Compound, Case, Theory, Remark, Result
SiH2N(CH3)2* ⟶ SiHN(CH3)2* + H* at the Si-terminated (011) facet of IrSi (lattice constants b < a < c), -, rev-vdW-DF2, not checked against measurements, reaction energy at infinite separation of the adsorbed species -0.21 eV
CNH(ads) → NH(ads) + C(ads) on mixed-terminated (Hf/N) HfN(100), -, RPBE//rev-vdW-DF2, not checked against measurements; the program warned about an electronic state, reaction energy at infinite separation of the adsorbed species 0.51 eV
otherwise clean silicon (001) surface with 2×1 periodicity and a single gallium atom immediately below the reaction site, "reaction H* + H* → H2(g) (recombinative desorption) at neighbouring atoms of two dimers in one row (Si-H and Si-H), 2.36 nm² cell", RPBE//r²SCAN+rVV10, not checked against measurements; a bare dimer is flat rather than buckled in some state, "reaction energy, final state = products on the surface before desorption 1.86 eV"
the reaction MoO2Cl* → MoOCl* + O* on Si-terminated Mo3Si(110), -, rev-vdW-DF2, this method puts whole depositions too far uphill, reaction energy at infinite separation of the adsorbed species 0.12 eV
the reaction Ti(N(CH3)2)2(Cp)* → Ti(N(CH3)2)(Cp)* + N(CH3)2* on Al-terminated Al3Ti(110), -, r²SCAN+rVV10//rev-vdW-DF2, this method puts whole depositions too far uphill; may include the slab's own magnetism, reaction energy at infinite separation of the adsorbed species -0.41 eV
amorphous HfO2 with 6.7 OH per nm², "reaction O-H* + Ta(NMe2)5 → O-Ta(NMe2)4* + HNMe2 (first ligand exchange), 1.19 nm² cell", rev-vdW-DF2//r²SCAN+rVV10, not checked against measurements; one patch of a glass that a learned potential made, "reaction energy with both reactants and products at infinite separation -1.24 eV; reaction energy from separated reactants to separated products, best site found -1.79 eV; energy of the adsorbed products relative to the separated reactants, before desorption -1.35 eV; desorption energy of the gaseous product 0.11 eV"
decomposition of adsorbed star-like C4 to adsorbed CCC and an adsorbed C atom over Ru(10-15), star-C4: three bare carbon atoms around a fourth, r²SCAN+rVV10//rev-vdW-DF2, not checked against measurements, reaction energy at infinite separation of the adsorbed species -1.22 eV
otherwise H-terminated Ge(001)-(2×1), "reaction BH3(g) → BH2* + H* (dissociative adsorption) at the two atoms of one dimer (bare Ge and bare Ge), 2.56 nm² cell", RPBE//r²SCAN+rVV10, not checked against measurements; other bonds change too, E_rxn (product vs. separated reactants) -1.12 eV
the reaction AlH3* → AlH2* + H* on Al/Co-terminated CoAl(110), -, rev-vdW-DF2, this method puts whole depositions too far uphill, reaction energy at infinite separation of the adsorbed species -0.16 eV
wurtzite CoO(0001) with 5.7 bridging OH per nm² (a model of cobalt's native oxide), "reaction Ru(tmm)(CO)3 → C7H5O3Ru* + H* (by C-H scission, and then H2O leaves to the gas; Ru(tmm)(CO)3 = tricarbonyl(trimethylenemethane)ruthenium) at a full inhibitor layer of acetylacetone (enol) (bound by Hacac + OH* → C5H7O2* + H2O; 2.8 per nm²), less one molecule per cell,, 1.40 nm² cell", HSE06-D3(BJ)//r²SCAN+rVV10, not checked against measurements; other bonds change too, "ΔE_r for forming the adsorbed products from the non-interacting reactants -0.02 eV; reaction energy to the fully separated products, referenced to the separated reactants 0.81 eV"
pristine W(110), "reaction HfCpCl3 → Hf(C5H5)Cl2* + Cl* (HfCpCl3 = trichloro(cyclopentadienyl)hafnium), 1.13 nm² cell", RPBE//r²SCAN+rVV10, not checked against measurements, ΔE_r for forming the adsorbed products from the non-interacting reactants -0.89 eV
"conversion of surface-bound SiI3OC(CH3)(CHC(CH3)(O)) to surface-bound SiI2OC(CH3)(CHC(CH3)(O)) plus one I adatom on the silicon-terminated (011) face of MnP-type RhSi (b the shortest axis, c the longest)", -, optB88-vdW//rev-vdW-DF2, "not checked against measurements; a lower, chelated state may have been missed", reaction energy at infinite separation of the adsorbed species -1.60 eV